Calculated properties

Ti₄O₅ [No. 87], -2% biaxial strain in the (100) plane; MS-B86bl; density of states within about 0.2 eV of the Fermi level: 0.431 states/eV per atom; energy relative to the unstrained cell: -0.141 meV/atom; mean in-plane stress, positive in tension: -4.119 GPa
Mg2Sn2HgTe5 [Cm]; PET-OMAD-S (machine-learned potential); shear modulus (Hill average): 21.69 GPa; Young's modulus (Hill average): 56.33 GPa; Poisson's ratio (Hill average): 0.299; longitudinal speed of sound in a polycrystal: 3.371 km/s; transverse speed of sound in a polycrystal: 1.806 km/s; elastic Debye temperature: 197.5 K
Fe₃SnCd₂ [No. 123], on the lattice of Fe3GaCd2; TASK; computed band gap: 0.00 eV
HgPbS2 [P-4m2]; vdW-DF-cx; volume: 30.3 Å³/atom
InGa3Sb2As2 [P3m1]; PET-OMAD-S (machine-learned potential); elastic constant C44: 22.65 GPa; Poisson's ratio (Hill average): 0.286; Vickers hardness (empirical estimate): 3.786 GPa; longitudinal speed of sound in a polycrystal: 3.890 km/s; transverse speed of sound in a polycrystal: 2.131 km/s; elastic Debye temperature: 235.9 K
MnFe₅In₄ [No. 123]; LDA; density of states within about 0.2 eV of the Fermi level: 1.367 states/eV per atom; spin polarisation near the Fermi level: -47.31 %; largest spin moment on one atom: 1.805 μB; magnetocrystalline anisotropy (positive for an easy axis): -0.091 meV/atom; magnetocrystalline anisotropy per volume (positive for an easy axis): -1.055 MJ/m³; orbital moment of the most magnetic element: 0.076 μB
MoFe₃ [No. 221]; PBEsol; elastic constant C12: 234.9 GPa; elastic constant C44: 192.9 GPa; largest spin moment on one atom: 0.657 μB; Poisson's ratio (Hill average): 0.301; longitudinal speed of sound in a polycrystal: 6.843 km/s; transverse speed of sound in a polycrystal: 3.648 km/s
Hf2Co [I4/mcm]; HSE12+SOC; density of states within about 0.2 eV of the Fermi level: 0.630 states/eV per atom
C₇H₄NiO₂S₇ [No. 15], at 2 GPa; HSE06+D3(BJ); lowest optical phonon at the zone centre (negative if imaginary): 42.41 cm⁻¹
TiRu₂Ni [No. 119]; PBEsol; formation energy: -0.25 eV/atom
AlSH [No. 187]; TM; volume: 10.8 Å³/atom
HgInTeI [No. 156], -1.6% biaxial strain in the (0001) plane; HSE06+D3; volume: 36.7 Å³/atom